First-principles data

Task: estimate the r2SCAN result for a (001)-oriented AgBiCu2F8 surface (I422) (terminated by a half layer of Cu, with 4 F beneath, from the bulk band edges).
Answer: electron affinity (EA) 5.35 eV

Q: What does r2SCAN give for a (010)-oriented KNdW2O8 surface (C2/m) (Nd-terminated, with 2 O and W beneath, from the bulk band edges) (remark: 4f levels left out)?
A: The electron affinity (EA) is 1.28 eV.

Q: What does r2SCAN give for a (103)-oriented Sc2O2Te surface (I4/mmm) (O-terminated, with Sc2Te beneath, from the bulk band edges)?
A: The electron affinity (EA) is 3.92 eV.

Q: What does r2SCAN give for the (11-20) surface of Gd6MoO12 (R-3) (ending in Gd over O, from the bulk band edges)?
A: The electron affinity (EA) is 1.55 eV.

Task: estimate the r2SCAN result for the (10-11) surface of Ba3CaRuO6 (R-3c) (ending in O over BaCa, from the bulk band edges).
Answer: electron affinity (EA) 1.48 eV

Task: estimate the r2SCAN result for the (0001) surface of SrZn2N2 (P-3m1) (ending in Zn over N, from the bulk band edges).
Answer: electron affinity (EA) 3.22 eV

Q: What does r2SCAN give for a (100)-oriented melilite-type Ba2MgSi2O7 surface (O-terminated, with Ba beneath, from the bulk band edges)?
A: The electron affinity (EA) is 1.52 eV.

Q: What does HSE06 give for a (001)-oriented FeTaO4 surface (P2/c) (terminated by 2 O, with FeTa beneath, from the bulk band edges)?
A: The electron affinity (EA) is 4.45 eV.

Q: What does r2SCAN give for the (10-1) surface of LaYS3 (P21/m) (ending in S (out of LaS) over S, Y, La (out of LaS) and S, from the bulk band edges)?
A: The electron affinity (EA) is 5.02 eV.

Task: estimate the r2SCAN+rVV10 result for the (10-10) surface of Ca3As2 (P-3m1) (ending in half a plane of Ca over CaAs, from the bulk band edges).
Answer: electron affinity (EA) 1.83 eV

Task: estimate the r2SCAN result for the (021) surface of TiO(SO4) (C2/c) (ending in half a plane of O over S, 2 O (out of O2S), half a plane of O, O, Ti (out of TiO) and TiO2, from the bulk band edges).
Answer: electron affinity (EA) 6.14 eV

Task: estimate the HSE06 result for the (10-10) surface of WTeO6 (R-3) (ending in 2 O over WTeO2, from the bulk band edges).
Answer: electron affinity (EA) 6.87 eV

Task: estimate the HSE06 result for a (01-11)-oriented KNaThF6 surface (P-3) (F-terminated, with KF2 beneath, from the bulk band edges).
Answer: electron affinity (EA) 0.74 eV

Q: What does HSE06 give for the (100) surface of NH4K5Zn4Sn5S17 (I-4m2) (ending in S over 2 K, Sn and ZnS5, from the bulk band edges)?
A: The electron affinity (EA) is 2.92 eV.

Q: What does r2SCAN give for the (21-30) surface of ZnO (P63mc) (ending in ZnO over Zn2O2, from the bulk band edges)?
A: The electron affinity (EA) is 4.95 eV.
Experimentally, ZnO (wurtzite, P63mc) has an electron affinity of 4.35 eV.

Q: What does r2SCAN give for a (001)-oriented CuPt2S4 surface (P2/m) (terminated by a half layer of Pt, with Cu beneath, from the bulk band edges)?
A: The electron affinity (EA) is 4.76 eV.

Task: estimate the r2SCAN+rVV10 result for a (010)-oriented C26H22Bi2Br6S4 surface (P-1) (H-terminated, with H, C, H, H, CHS, 2 C (out of C2Br) and C beneath, from the bulk band edges).
Answer: electron affinity (EA) 2.90 eV

Task: estimate the r2SCAN result for a (110)-oriented HgBeSe2 surface (I-42d) (Se-terminated, with HgBe beneath, from the bulk band edges).
Answer: electron affinity (EA) 4.40 eV

Task: estimate the r2SCAN result for the (010) surface of Ca2ZrSi4O12 (P21/m) (ending in half a plane of CaZr over 2 O, from the bulk band edges).
Answer: electron affinity (EA) 0.52 eV

Task: estimate the HSE06 result for the (001) surface of Ca2(Se2O5)(SeO3) (P-1) (O-terminated, with SeO beneath, from the bulk band edges).
Answer: electron affinity (EA) 2.32 eV

Q: What does r2SCAN give for a (100)-oriented Mg6SnO8 surface (Fm-3m) (Mg2SnO4-terminated, with O beneath, from the bulk band edges)?
A: The electron affinity (EA) is 1.23 eV.

Q: What does HSE06 give for the (100) surface of Ca2Nb2O7 (P21) (ending in half a plane of O over Nb, from the bulk band edges)?
A: The electron affinity (EA) is 2.86 eV.

Q: What does r2SCAN give for a (010)-oriented Ba6Si2O surface (P21/c) (Ba-terminated, with Ba and Si beneath, from the bulk band edges)?
A: The electron affinity (EA) is 1.79 eV.

Task: estimate the r2SCAN+rVV10 result for a (100)-oriented IrF5 surface (C2/c) (F-terminated, with F and IrF beneath, from the bulk band edges).
Answer: electron affinity (EA) 8.25 eV

Task: estimate the r2SCAN result for a (20-1)-oriented CaGe4O9 surface (C2) (O-terminated, with Ge beneath, from the bulk band edges).
Answer: electron affinity (EA) 4.30 eV

Q: What does HSE06 give for the (011) surface of ScPSe2S2 (P-1) (ending in Se over S, P and Sc, from the bulk band edges)?
A: The electron affinity (EA) is 4.67 eV.

Q: What does r2SCAN+rVV10 give for a (100)-oriented Ga3Cl7 surface (Pna21) (terminated by a half layer of Cl, with Cl beneath, from the bulk band edges)?
A: The electron affinity (EA) is 3.01 eV.

Q: What does HSE06 give for a (10-10)-oriented TbAl3Cl12 surface (P3112) (terminated by 2 Cl, with 2 Al, 4 Cl, 2 Cl, Tb (out of TbCl2) and 4 Cl beneath, from the bulk band edges) (remark: 4f levels left out)?
A: The electron affinity (EA) is 3.86 eV.

Task: estimate the HSE06 result for the (010) surface of LaAsS3 (Pna21) (ending in S over 2 S, from the bulk band edges).
Answer: electron affinity (EA) 2.99 eV

Q: What does HSE06 give for a (001)-oriented ordered Mg0.2Cd0.8Te surface (I-4m2) (terminated by a half layer of Cd, with Te, Cd, Te, Cd, Te and Mg beneath, from the bulk band edges)?
A: The electron affinity (EA) is 3.75 eV.

Q: What does HSE06 give for the (10-1) surface of Na2Ba2B10O17(OH)2 (C2) (ending in OH (out of BOH) over O, BaBO2, B, B (out of BOH) and BO2, from the bulk band edges)?
A: The electron affinity (EA) is 0.70 eV.

Task: estimate the r2SCAN result for a (01-11)-oriented hexagonal Y2O2S surface (O-terminated, with Y beneath, from the bulk band edges).
Answer: electron affinity (EA) 2.22 eV